First-principles data

HSE06 (partly with r2SCAN force constants) + T-matrix and Boltzmann transport gives Ge on In's site in bixbyite In2O3 (Ia-3) (S6-symmetric In site, charge +1, no free-carrier scattering, 1e20 defects/cm³) (remark: the same calculation in r2SCAN missed its lab check on dopants that give free carriers; the defect's scattering is probably a little low) a lattice thermal conductivity κ_L at room temperature including only the force-constant perturbation of the defect of 12.4 W/mK.

CCSD(T) with measured sublimation enthalpies and rev-vdW-DF2's formation energy of the solid gives the reaction MoO2Cl2(g) + 5 SiH2I2(g) → MoSi2(s) + SiCl2(g) + 2 SiO(g) + 5 H2(g) + 10 I(g) an enthalpy of reaction at 298 K of 17.40 eV.